First-principles data

crystal  space group  case  functional  remark  result
β-Si3N4(10-10) with 4.5 NH2 and 4.5 NH per nm²  -  etch step (*N)3Si(NH2) + HF(g) + H2O(g) → (*N)3SiF + H2O(g) + NH3(g) (HF replacing NH2, with H2O as the proton's relay), 1.32 nm² cell  rev-vdW-DF2//r2SCAN+rVV10  r2SCAN+rVV10 missed its lab check on barriers; a proton is already shared or passed in the adsorbed state  activation barrier relative to the adsorbed reactants 0.84 eV
the aqueous cleavage of the Ti-O bond of Ti(OH)F2-OTi(OH)3 (a cluster model of TiO2) by HCl  -  3 further explicit waters, etchant at 1 mol/L, its parts already together, a path on which the metal first binds the new group  r2SCAN-D4/SMD//B3LYP-D4  this method missed its lab check; the vibrations don't confirm a saddle; the metal has fewer neighbors than in many solids, so may react far more easily than its film; the metal may hold too few waters; ωB97M-V's barriers on metals are below measured ones; forms with a further bridge, which can be much lower, were left out  effective activation Gibbs energy at 25 °C (maximum rise above the lowest preceding minimum, reactants and off-path minima included) 52.6 kJ mol⁻¹; log10 of the Eyring rate constant per bond (s⁻¹) at 25 °C and 1 M preassociated etchant 3.6
amorphous In-Ga-Zn oxide (In:Ga:Zn = 2:3:1)  -  O atom (bonded to 2 In and 2 Ga; to 1 In and 2 Ga without the defect; 3.68 Å from the defect) at an O vacancy (charge +2; the missing O was bonded to 2 Ga and 1 Zn; nearest metals Ga at 2.0 Å, Zn at 2.1 Å, Zn at 2.7 Å, Ga at 3.2 Å and Ga at 3.2 Å)  HSE06 on r2SCAN geometries  such values missed their lab check; a learned potential made the glass; includes a lasting rearrangement of the glass  nuclear quadrupole coupling constant C_Q of ¹⁷O -3.17 MHz
bixbyite In2O3  Ia-3  vanadium (V, which isn't a vacancy) on In's site, charge 0, spin 1, on the In site with 6 O at a mean 2.19 Å, about C2 symmetry  PBEsol on HSE06 geometries  -  integrated spin density summed over all In sites 0.16 electrons; integrated spin density summed over all O sites 0.24 electrons; integrated spin density summed over all V sites 1.60 electrons
α-aluminum oxide  R-3c  Hf-for-Al substitution complexed with a Hf-for-Al substitution, charge +1, spin 1/2, about D3 symmetry, nucleus: O with 2 Al at 1.87 Å and 2 Hf at 2.15 Å, 2.15 Å from the atom with the most spin, mean of 3 alike  r2SCAN on HSE06 geometries  in a test radical the isotropic part was over 25% off the all-electron value  ¹⁷O Fermi contact term -15.2 MHz; axial component of the ¹⁷O hyperfine tensor, (A∥ − A_iso)/2 -5.70 MHz
Cl on O's site in amorphous In-Ga-Zn oxide (In:Ga:Zn = 5:1:3)  -  at an O site originally bonded to Ga at 1.79 Å, Zn at 1.88 Å, In at 2.10 Å  DD-PBE0  a learned potential made the glass; not checked against measurements; one site in one model  Fermi level, counted upwards from the conduction band minimum, at which the ion takes two electrons and parts into a neutral O vacancy and a distant ion (charge +1) -0.24 eV
Ga atom occupying an Ti site in amorphous TiSi  -  arithmetic mean over sites  PBEsol on r2SCAN geometries  not checked against measurements; a learned potential made the glass  E_sub with μ_Ga and μ_Ti set to the bulk elements 1.20 eV
Si28B24N54C8H10 model of amorphous SiBCN with 8 at.% hydrogen  -  reaction B-N + CH3OH → B-OCH3 + H-N of one molecule with one B-N bond, for one 1.45 Å bond chosen for a low-energy transition state, attacked B bonded to 3 N, leaving N bonded to 1 H and 2 B at 104° and 118° to that bond  r2SCAN on r2SCAN+rVV10 geometries  barely checked against measurements; the glass is a bond-switching model; this glass's gap and easiest reactions may be those of defects; probably about 0.2 eV too low, to judge by coupled cluster on molecules; the attacked bond doesn't fully break  saddle-point energy (isolated molecule + pristine glass taken as zero) -0.24 eV
hafnia  Pca2_1  Ti-for-Hf substitution complexed with a Si-for-Hf substitution, most favourable atomic arrangement for each defect charge  DD-r2SCAN  not checked against measurements  relaxation volume ΔV_rel of the 0 charge state -5.5 Å^3; slope of the defect formation energy versus biaxial strain in the (001) plane (tensile positive) for charge state 0 -2 meV/%; dE_f/dε (uniaxial stress ∥ [100], tensile ε > 0, q = 0) -104 meV/%
H2O2* → OOH* + H* on acac-precovered Ir(111) (3.1 acac/nm²)  -  1.61 nm² cell, acac: acetylacetonate  RPBE//rev-vdW-DF2  the layer has a lower arrangement that the search missed; the search may have missed a lower arrangement of the layer; any barrier to entering the layer is left out  transition-state energy referenced to the vapour-phase reactant 1.17 eV
GeH4 adsorbate on the (110) face of fluorinated rutile TiO2, 5.2 terminal F/nm² and 5.2 bridging F/nm²  -  coverage 0.87 per nm², reacted: split into GeH2F2 (with F2 from the surface, unbound) and H2 (unbound), 2 Ge-H bonds opened and 1 H-H bond formed  r2SCAN+rVV10  not checked against measurements; electrons probably enter the slab's conduction band, so it's sensitive to the cell and method; depends on the slab's thickness; the surface is metastable, as it has a lower form; other products may be lower  reactive adsorption energy from the gas (negative if exothermic) -1.01 eV
gas-phase dissociation TeMe(NiPr2)⁺ → TeMe + NiPr2⁺ (rearranged)  -  -  ωB97M-V//ωB97X-D3(BJ)  not checked against measurements; the ion is at best metastable  dissociation energy at 0 K -0.67 eV